First-principles data

According to vdW-DF-C09, the (010) surface plane of tungsten ruthenium oxide WRuO₄ (space group Cmmm) (10.3 Å film) has a density of states within about 0.2 eV of the Fermi level of 0.445 states/eV per atom.
According to DFT-r2SCAN, the (11-20) surface of CoAg (space group R-3m) (9.5 Å film) has a density of states within about 0.2 eV of the Fermi level of 0.604 states/eV per atom, a spin polarisation near the Fermi level of -57.26 % and a largest spin moment on one atom of 2.065 μB.
According to DFT-PBE, the (112̄0) surface plane of Ir-Ga-Pb compound Ir₂GaPb (space group P6̄m2) (3.9 Å film) has a density of states within about 0.2 eV of the Fermi level of 0.854 states/eV per atom.
At the DFT-PBE level, the Sn₂SiC (112̄0) surface (space group R3m) (5.8 Å film) shows a density of states within about 0.2 eV of the Fermi level of 0.496 states/eV per atom.
At the DFT-PBE level, the (001) surface of WNbSi4 (space group I41/amd) (4.0 Å film) shows a density of states within about 0.2 eV of the Fermi level of 1.024 states/eV per atom.
According to PBE+rVV10L, a (111) film of Co (about 8 Å thick, with Ni for the outermost Co) has a density of states within about 0.2 eV of the Fermi level of 1.369 states/eV per atom, a spin polarisation near the Fermi level of -76.49 % and a largest spin moment on one atom of 1.675 μB.
According to r2SCAN+SOC, the ordered W₀.₂₅Mo₀.₇₅C (100) surface (space group Imm2) (7.2 Å film) (remark: doubtful) has a density of states within about 0.2 eV of the Fermi level of 0.359 states/eV per atom.
According to PBE+D2, the Ru (101̄0) surface (14.1 Å film) has a density of states within about 0.2 eV of the Fermi level of 1.223 states/eV per atom.
At the PBE+D3(BJ) level, epsilon-Ag₃Sn shows a density of states within about 0.2 eV of the Fermi level of 0.268 states/eV per atom.
According to optB88-vdW, the (001) surface plane of calcium copper oxide Ca₂CuO₃ (space group Immm) (6.0 Å film) (remark: doubtful) has a density of states within about 0.2 eV of the Fermi level of 0.113 states/eV per atom.
According to rSCAN, a (001) film of Ru-Al compound Ru₂Al₃ (about 14 Å thick) (remark: doubtful) has a density of states within about 0.2 eV of the Fermi level of 0.186 states/eV per atom.
According to vdW-DF-C09, the (11-20) surface of TiNbCN (space group R3m) (6.2 Å film) (remark: doubtful) has a density of states within about 0.2 eV of the Fermi level of 0.471 states/eV per atom.